First-principles data

Pd<sub>3</sub>NaB (P6/mmm); r²SCAN; energy of formation -0.34 eV per atom
EuIr2Si2 (P4/nmm); r²SCAN; largest atomic moment 6.67 μB; magnetisation 0.00 T; size of the spin polarisation at Fermi level 0.0 %; lead of parallel spins over the best other order -10 meV per magnetic atom